Simulation summary

compound  symmetry  system  theory  remark  result
the gas-phase protolysis PtCl2(CO)2 + H2O2 → Pt(OOH)Cl(CO)2 + HCl  -  -  PBE0-D3(BJ)//ωB97X-D3(BJ)  the same calculation in ωB97M-V missed its lab check on activation energies  activation enthalpy at 298 K relative to the separated reactants on the singlet surface 66.2 kJ/mol
gas-phase reaction Mo(MeCp)(CO)(NO) + Si(NH2)(OSiH3)3 → MoH(NHSi(OSiH3)3)(MeCp)(CO)(NO)  -  second reactant: a molecular model of an amino group on oxide; surface modeled: silicon oxynitride  PBE0-D3(BJ)//ωB97X-D3(BJ)  not checked against measurements  activation enthalpy at 298 K relative to the separated reactants on the singlet surface -31.7 kJ/mol
wurtzite gallium(III) nitride  P6_3mc  S_N-V_N, most stable geometry for each charge state  hybrid DFT (HSE06)  its two charges lie on unlike sites or axes; not checked against measurements  ε(+1/0) − E_VBM at ΔV/V = -1.5% (hydrostatic) 2.569 eV; ε(+1/0) − E_VBM at ΔV/V = +1.5% (hydrostatic) 2.565 eV; CTL (+1/0) referenced to the valence band edge, -2% in-plane biaxial strain on (001) 2.374 eV; CTL (+1/0) referenced to the valence band edge, +2% in-plane biaxial strain on (001) 2.569 eV; ε(+1/0) − E_VBM for the lowest-energy orientation under [100] uniaxial stress at -1% strain 2.457 eV; ε(+1/0) − E_VBM for the lowest-energy orientation under [100] uniaxial stress at +1% strain 2.555 eV
fluorinated monoclinic ZrO2(-111), with 18.0 F per nm²  -  reaction ZrBr4* → Zr vacancy + ZrBr4(g) at a top Zr atom (originally bonded to 6 F; already out on the surface, 6.4 Å from its lattice site), in a rebuilt form of the surface, 1.33 nm² cell  ωB97M-V//r2SCAN+rVV10  not checked against measurements; a state may be metastable; the surface has many rebuilt forms, and lower ones may exist; the surface is metastable, as it has a lower form  E_des of the etch product 2.31 eV
β-Si3N4(0001) (NH2: 6.0 nm⁻², NH: 6.0 nm⁻²)  -  band of the symmetric N-H stretch of weakly hydrogen-bonded NH2 bonded to Si (5 modes per cell) at the reacting site before the step Ru(dmbd)(CO)3 → Ru(dmbd)(CO)2* + CO (dmbd = 2,3-dimethylbutadiene), computational cell 1.5 nm² in area  DFT (PBEsol)  not checked against measurements  infrared intensity I_⊥ (per cell, field perpendicular to the surface plane) 11 km/mol
additional Rh atom in organosilicate glass (SiCOH) with a 25% fraction of CH2 bridging groups  -  q = 0 e, averaged over the simulation cells  DD-PBE0 on r2SCAN geometries  not checked against measurements; the glass is a bond-switching model  migration barrier over 10 Å from the lowest-energy site 1.05 eV
monoclinic hafnium dioxide  -  Zr_Hf-N_i, charge +1, atom: Zr with 7 O at 2.12 to 2.23 Å and 1 N at 2.16 Å, part of the defect  PBEsol ΔSCF on r2SCAN geometries  such values missed their lab check, which had only other elements  Zr 3d BE shift referenced to the zirconium-on-hafnium defect with charge 0 -0.03 eV
ZnInGaO4 (indium gallium zinc oxide)  R3m  Co_Ga center, chemically ordered model, uncharged defects at 1E20/cm³, 2 unpaired e⁻ per defect  HSE06 (partly with r2SCAN force constants) + T-matrix and Boltzmann transport  the same calculation in r2SCAN missed its lab check; leaves out scattering by the defect's spin or reorientation; the real, disordered material conducts heat much less well  average phonon-defect scattering rate at 1.5 THz 0.11 ns⁻¹; average phonon-defect scattering rate at 2 THz 0.28 ns⁻¹
dimerized (100) face of Si0.5Ge0.5, each dimer carrying OH on its silicon atom and H on its germanium atom, with the OH groups zigzagging from side to side along the row  -  reacted Cl2 (split into Cl (on Ge) and Cl (on Si)), adsorbed at an areal density of 0.82/nm²  r2SCAN on r2SCAN+rVV10 geometries  one random arrangement of the alloy; other products may be lower  ΔVL on adsorption with respect to the adsorbate-free substrate 0.46 eV
an extra La atom in amorphous W36Si14N50  -  relaxed from the largest voids, mean over sites  DFT (r2SCAN)  a learned potential made the glass  Bader effective charge of La at its stable site, positive for electron loss 1.92 e; atomic volume of La at its relaxed site from Bader analysis 18.6 Å^3; magnetic moment of La at rest (not at a saddle point) 0 μ_B; shortest La–X distance (X = any atom), relaxed geometry 2.36 Å
amorphous Ga-Zn oxide (Ga:Zn = 1:1)  -  O atom (bonded to 1 Ga and 3 Zn; 3.77 Å from the defect) at interstitial H (charge -1; as a hydroxyl; nearest metals Ga at 2.4 Å, Zn at 2.5 Å, Zn at 2.5 Å, Ga at 2.8 Å and Ga at 3.0 Å)  HSE06 on r2SCAN geometries  such values missed their lab check; a learned potential made the glass; metals trap two of the electrons  ¹⁷O NMR quadrupolar coupling parameter C_Q -1.73 MHz
alpha-aluminium oxide  R-3c  Te_O center, spin state with total moment 0 μB for defect charge 0 and 1 μB for defect charge -1  hybrid DFT (HSE06)  one charge is never the lowest (negative U); one vibration describes it poorly; such values missed their lab check  Huang–Rhys factor in charge state 0, starting from the geometry of charge state -1 86; effective phonon frequency ħΩ for charge state 0 in the 0/-1 configuration coordinate diagram 27 meV; effective phonon frequency ħΩ for charge state -1 in the 0/-1 configuration coordinate diagram 30 meV; 0 K emission peak width (FWHM) for capture of a VBM hole by the -1 charge state 0.66 eV
reaction Ru(cymene)(chd)* → Ru(cyclo[C(CH(CH2)(CH3))CHCHC(CH3)CHCH])(chd)* + H* on Ru(10-15)  -  chd: 1,3-cyclohexadiene, cymene: p-cymene  RPBE//rev-vdW-DF2  an adsorbate's ring lies on the surface, and has nearly left its metal  reaction barrier measured from the adsorbed reactant 1.01 eV
a-Al2O3-coated a-In3GaZn2O8  -  O atom (bonded to 1 C at 1.30 Å and 1 In at 2.22 Å with an angle of 110°; bonded to the added C; 1.4 Å into the amorphous In3GaZn2O8 from the interface) at C on O's site with added H (charge +7; 0.6 Å into the amorphous In3GaZn2O8 from the interface) in a stack  r2SCAN ΔSCF on HSE06 geometries  atoms' shifts narrowly missed their lab check; one small model of the interface; includes a wider rearrangement of the stack; an unsure alignment; atoms move off their sites  E_B − ⟨E_B⟩ for O 1s (average taken inside the amorphous In3GaZn2O8 without the defect) 2.59 eV
splitting of the Zr–N bond of ZrF3-NH2 (a molecular model of the oxidised surface of zirconium nitride) on reaction with HF in water  -  3 extra explicit H2O, [etchant] = 1 M, incoming ligand coordinates to the metal first  B3LYP-D4/C-PCM  this method missed its lab check; the metal has fewer neighbors than in many solids, so may react far more easily than its film; the metal may hold too few waters; ωB97M-V's barriers on metals are below measured ones  increase in Gibbs energy at 25 °C across the pair of points setting the barrier in ωB97M-V 46.2 kJ/mol
V_N–O complex near the Si(001)/Si3N4 interface  -  0.3 angstroms inside the Si3N4 (amorphous) from interface 1  hybrid DFT (HSE06)  one site in one model; the defect moves or rebonds away from this site; includes a wider rearrangement of the stack; its depth differs with its charge; not checked against measurements  energy of the passivation reaction with respect to free O2 molecules, for a Fermi level at the center of the Si bandgap (negative values exothermic) -7.21 eV; ΔE_pass for H2O → H2 passivation (exothermic < 0), E_F at midgap of Si -4.59 eV
4H-SiC  P63mc  Be on Si's site next to F on C's site, 4H polytype, charge 0, spin 1/2, on the hexagonal site of Si and the quasi-cubic site of C, about C1 symmetry, nucleus: Si with 4 C at 1.87 to 1.89 Å, 2.92 Å from the atom with the most spin  r2SCAN on HSE06 geometries  this charge is never the stable one; the isotropic part lacks core polarization  isotropic ²⁹Si hyperfine parameter A_iso -44.3 MHz; ²⁹Si anisotropic HFCC A_aniso (A∥ = A_iso + 2A_aniso) -2.22 MHz
monoclinic arsenic(III) selenide  P2_1/c  Pt_i center  r2SCAN+rVV10  -  distance between Pt and its nearest neighbor Se in the +2 charge state 2.47 Å; distance between Pt and its nearest neighbor As in the 0 charge state 2.38 Å; distance between Pt and its nearest neighbor As in the -2 charge state 2.39 Å
bilayer of BiTeBr (Te-Bi-Br from the bottom) in AbC AcB stacking  -  stacking listed bottom to top, anions in uppercase  HSE06-D3(BJ) on r2SCAN+rVV10 geometries  not checked against measurements  Δφ (electrostatic potential in vacuum, above minus below) -1709.5 mV
monoclinic ZrO2  P21/c  La on Zr's site next to Sc on Zr's site, charge -1, spin 1/2, about C1 symmetry, nucleus: La with 7 O at 2.25 to 2.48 Å, part of the defect, 2.37 Å from the atom with the most spin  hybrid DFT (HSE06)  this charge is never the stable one  net unpaired spin inside the atomic Voronoi polyhedron 0.022 electrons; s-projected spin magnetization within the atom's PAW sphere 0.003 electrons; N_p↑ − N_p↓ in the atom's PAW sphere 0.013 electrons; d-orbital spin population in the atom's PAW sphere 0.004 electrons; atomic f spin population ρ_f (PAW sphere) 0.003 electrons
hexagonal lanthanum(III) oxide  P-3m1  Ni_La center, spin-polarized, total moment 2 μB at charge state -1 and 1 μB at charge state -2, not the lowest-energy structure but a metastable one at charge state -2  DD-r2SCAN  it has rearranged away from the named sites  (1-/2-) thermodynamic transition level above the valence band edge 4.44 eV; (1-/2-) thermodynamic transition level below the conduction band edge 1.60 eV
solid Zn2(C9H18NO)2(Et)2 (C9H18NO has SMILES CC1(C)CCCC(C)(C)N1[O-])  -  molecular crystal in P-1, 1 formula unit in the primitive cell, disorder replaced by one ordered configuration  r2SCAN-D4//rev-vdW-DF2  the same calculation in rev-vdW-DF2 missed its lab check on differences between like compounds; melting and decomposition are ignored; this method overstates metal-organics' vapor pressures, on average over tenfold  log₁₀[p_vap(25 °C)/Pa] -2.8; log₁₀[p_vap(125 °C)/Pa] 2.6; log₁₀[p_vap(175 °C)/Pa] 4.3; log₁₀[p_vap(225 °C)/Pa] 5.7; sublimation point at 1 Torr 387 K
bare Cu(100)  -  ordered monolayer of the alkyne C12H5F17 (R-C≡CH → RCC* + ½ H2, R = 1H,1H,2H,2H-perfluorodecyl)  rev-vdW-DF2  not checked against measurements; a small difference, which magnifies errors  reaction energy per additional molecule as coverage goes from 2.25 to 2.63 nm⁻² (negative if favourable) -2.3 eV; reaction energy per additional molecule as coverage goes from 2.63 to 3.16 nm⁻² (negative if favourable) -1.5 eV
Zn2SnO4 (P4122) with Sb replacing 12.5% of the Zn atoms, i.e. 3.1×10²¹ Sb atoms per cm³  -  r2SCAN cell dimensions of the dopant-free crystal, periodic neutral dopants on 4-coordinate sites with O ligands, local point group 2, spin-orbit effects excluded  TASK on r2SCAN geometries  not checked against measurements  computed mean energy of the Sb s in-gap level relative to the valence band maximum 1.20 eV; computed lowest energy of the Sb-derived s level in the gap, relative to the valence band maximum 0.51 eV; computed maximum energy of the Sb s-like band in the gap above the valence band edge 1.60 eV; filled fraction of the Sb s in-gap level 100 %; fraction of the Sb s level in the band gap residing on Sb 30 %